Calculated properties

scission of surface-bound SiH2CH3 into surface-bound CH3 and SiH2 on the Co/Si termination of CoSi(100); r2SCAN+rVV10//rev-vdW-DF2 (remark: not checked against measurements; the slab's lower magnetic state isn't used); reaction energy (each species adsorbed separately) 0.14 eV
hydrogen interstitial close to the amorphous Al2O3/amorphous SiO2 interface, d = 1.5 Å from interface 2 into a-SiO2, bonding: 1 O (q = +1), 1 Al (q = -1); r²SCAN (remark: one site in one model; its depth differs with its charge; the same calculation in HSE06 missed its lab check); transition level above valence band of amorphous Al2O3 (+1/-1) 2.84 eV
Sn on Zn's site with added H near the interface of amorphous Al2O3 on amorphous InGaZn4O7, 0.3 Å into the amorphous InGaZn4O7 from interface 1; TASK (remark: one site in one model; shallow levels aren't counted; its depth differs with its charge); stable charge with the Fermi level at the VBM of amorphous InGaZn4O7 3 e; stable charge with the Fermi level at the CBM of amorphous InGaZn4O7 1 e
Ag6 cluster adsorbed on clean InP(110), lowest-energy structure found, unreacted with the surface; rev-vdW-DF2 (remark: the same calculation in r2SCAN+rVV10 missed its lab check; a larger cell may hold a lower, longer shape); binding energy per atom against isolated adatoms (positive if bound) 0.48 eV; energy per atom relative to the bulk metal 0.59 eV; binding energy per atom against free atoms (positive if bound) 2.18 eV; energy to split into adsorbed clusters of 4 and 2 atoms -0.04 eV; energy to split into adsorbed clusters of 3 and 3 atoms 0.50 eV
gas-phase ion-pair formation e⁻ + BCl2(NMe3) → BCl(NMe3)⁺ + Cl⁻ + e⁻; CCSD(T)//ωB97X-D3(BJ) (remark: not checked against measurements); thermochemical threshold energy at 0 K 6.84 eV
bulk SnO2 (P42/mnm) in which Br substitutes for 3.12 mol% of the O (dopant density 1.7×10²¹ cm⁻³), periodic array of neutral dopants, at the undoped r2SCAN lattice, site symmetry m, no spin-orbit coupling; HSE06 on r2SCAN geometries (remark: this method missed its lab check; another form is close in energy, and other methods may prefer it); rise of the absorption edge (undoped host with as many electrons in rigid bands) 1.856 eV; optical effective mass (undoped host with as many electrons in rigid bands) 0.430 m_e; unscreened plasma energy (undoped host with as many electrons in rigid bands) 2.35 eV
gas-phase reaction Si(NMe2)3(OMe) → Si(NMe2)2(OMe) + NMe2; PBE0-D3(BJ); Si-N distance to the leaving ligand in the reactant 1.715 Å; total Wiberg-Mayer bond order to the leaving ligand 0.82; relaxed force constant of the bond that breaks 427 N/m; Bader charge on the leaving ligand in the reactant -0.78 e; electronic dissociation energy to unrelaxed fragments 418 kJ/mol
an N vacancy near the interface of Al2O3 on Al0.25Ga0.75N(0001), 1.5 Å into the Al0.25Ga0.75N from interface 1, the Ga face, (0001), of Al0.25Ga0.75N against Al2O3, at a site bonded to 1 Al + 3 Ga; HISS (remark: one site in one model; shallow levels aren't counted; the defect moves or rebonds away from this site); stable charge with the Fermi level at the VBM of Al0.25Ga0.75N 3 e; stable charge with the Fermi level at the CBM of Al0.25Ga0.75N -1 e
single tungsten atom substituted into the molybdenum lattice 2.1 Å beneath the (110) face; rev-vdW-DF2 (remark: this method missed its lab check on pure metals); substitution energy (W taken from solid W, Mo returned to solid Mo) 0.01 eV; segregation energy (from the like site 4.4 Å deep, negative if this site is favored) 0.01 eV
amorphous multicomponent oxide with In, Ga and Zn cations in a mole ratio of 4:2:3, O atom (bonded to 2 In, 1 Ga and 1 Zn at 1.90 to 2.31 Å), melt-quench model no. 5, without defects; HSE06 on r2SCAN geometries (remark: such values missed their lab check; a learned potential made the glass); quadrupole coupling C_Q of ¹⁷O 2.02 MHz
clean Ru(0001), 1.01 nm² of surface per supercell; r2SCAN+rVV10; work function 5.15 eV
underdense amorphous InGaZnO4 of density 5.53 g/cm³, In atom (bonded to 5 O and 1 H; to 5 O without the defect; 2.11 Å from the defect) at an O vacancy holding two H (charge +2; as one H on metal and a hydroxyl; the missing O was bonded to 3 In and 1 Ga; nearest metals Ga at 1.9 Å, In at 2.3 Å, In at 2.4 Å, In at 2.6 Å and In at 3.5 Å); LAK on r2SCAN geometries (remark: such values missed their lab check, which had only other elements; a learned potential made the glass; includes a lasting rearrangement of the glass); quadrupole coupling C_Q of ¹¹⁵In 246 MHz